Computed values

Bi2 Br3 I3 (Cm, no. 8), two-dimensional structure, 1 layer by r2SCAN+rVV10 (remark: doubtful) => ionization energy 6.92 eV
O3 Y2(0001) (R-3c, no. 167), 10.0 Å film by PBEsol => electron affinity χ 1.14 eV [lab value: O3 Y2 (Ia-3): electron affinity 1.84 eV]
Hf2 S1 Se3 (C2/m, no. 12), two-dimensional structure, 1 layer by PET-OMat-S+D3(BJ) (machine-learned potential) => energy of cleavage 0.40 J/m2
MgPbO3 (R3c) by PBEsol => atomic volume 12.1 Å3/atom
Al2 Cu1 (Pmmm, no. 47), neutral Cu-on-Al antisite (next to 8 Al and 4 Cu), 36-atom cell by PBEsol => mean radial displacement of the defect's first coordination shell (positive outward) -0.046 Å, largest atomic shift in the host crystal 0.120 Å
Nb3S4 (P63/m), (0001) surface, 8.4 Å film by r²SCAN => average nearest-neighbour interatomic distance 2.426 Å, geometric slab thickness excluding atomic radii 7.314 Å, minimum nearest-neighbour distance 2.317 Å
S5 Se5 Sn3 Zr2 (P3m1, no. 156) by B3LYP => calculated bandgap 1.52 eV
Cd1 Mg1 O3 Zn1 (P3m1, no. 156), substitutional N impurity at the O site (next to 3 Cd and 1 Mg), 1 in 18 by AM05 => net spin magnetic moment per cell 1.037 μB, largest local magnetic moment (spin contribution) 0.452 μB
Mg3 O5 Zn2 (R-3m, no. 166), substitutional Ga impurity at the Zn site, 1 in 8 by PBE (remark: doubtful: it includes the strain energy of another functional's geometry) => substitutional energy 0.86 eV
In1 S1, substitutional P impurity at the S site in a sheet, 25% P by r²SCAN (remark: doubtful) => electron work function 5.97 eV
As3 Ga1 In2(11-20) (P3m1, no. 156), 10.7 Å film by PBE => electron affinity χ 4.21 eV
Ge1 Pd2 Si1 (Pmc21, no. 26) by r²SCAN => lattice constant a 3.496 Å, b lattice parameter 6.214 Å, cell parameter along the c axis 5.698 Å, theoretical density 8.411 g cm⁻³, average nearest-neighbour interatomic distance 2.463 Å, minimum nearest-neighbour distance 2.428 Å
Al1 Ga4 In1 Sb6 (P3m1, no. 156), neutral Al-on-Ga antisite (site 3 of 4), 36-atom cell, from the pure elements by PBE => E_f 0.00 eV
Ge1 Pt1 Si1 Ti1(010) (Pmc21, no. 26), 13.1 Å film by r²SCAN => electron work function 4.83 eV
C2 Hg1 Ti2 (P4mm, no. 99), neutral C-on-Hg antisite, 40-atom cell, from the pure elements by PET-OMat-S (machine-learned potential) => E_f 2.52 eV
Ag1 Ga1 Mg2 S2 Se2 (Pmn21, no. 31) by PBEsol => hole effective mass m_h* harmonically averaged over directions 0.923 m₀, energy of mixing ΔE_mix (reference states: AgMg2GaS4 and AgMg2GaSe4, both in space group Pmn21) -0.585 meV per atom
In1 Sb1 (Cmc21, no. 36), substitutional Ti impurity at the In site, under +3.6% of biaxial strain in the (11-20) plane, 25% Ti by PBE (remark: doubtful) => lattice constant a 4.477 Å
4H-Ag, substitutional Pt dopant (site 2 of 2), 2.78% Pt by r²SCAN => lattice constant a 2.885 Å, cell parameter along the c axis 9.565 Å, average of the 12 shortest interatomic distances from the doping site 2.883 Å, volume change per atom -0.657 %
Sb1 Sn1, (001) slab, about 9 Å thick, with Y for the outermost Sn by PBE => density of states within about 0.2 eV of the Fermi energy 0.315 states/eV per atom
Al1 Hf1 Pd1(110) (F-43m, no. 216), 6.5 Å film by SevenNet-l3i5 (machine-learned potential) => surface energy σ 1.39 J/m2
K1 O3 Ta1 (Pm-3m, no. 221), substitutional Nb impurity at the Ta site, 1 in 8 by PBEsol => lattice constant a 3.990 Å, average of the 6 shortest interatomic distances from the doping site 1.993 Å, volume change per atom -0.031 %
Cd1 Cl4 Ni1 (C2/m, no. 12) by HSEsol => calculated bandgap 4.15 eV
CoNiB2 (Amm2), (010) surface, 4.3 Å film by PBE (remark: doubtful: it includes the strain energy of another functional's geometry) => surface energy σ 2.93 J/m2
Al2 C1 O1(11-20) (P-6m2, no. 187), 5.2 Å film by PBEsol => ionization energy 4.90 eV